According to r²SCAN, In substituting for Si in FeSi2 in P4/mmm (1 in 16) has a density of electronic states g(E) within roughly 0.4 eV on either side of the Fermi level of 0.307 states/eV per atom.

At the BEEF-vdW level, Au4Ni5 in No. 139 (remark: doubtful: it includes the strain energy of another functional's geometry) shows a formation energy of 0.15 eV/atom.

At the HISS level, a 2D form of Sn3TaS4Se4 in No. 6 (3 layers) shows a calculated band-gap energy of 0.00 eV.

According to HSE, sulfur on the oxygen site (SO) (next to 2 Ti) in orthorhombic perovskite barium titanate (1 in 24) has a mean dopant-site bond length (CN = 2) of 2.333 Å and a relative change in mean atomic volume of 4.326 %.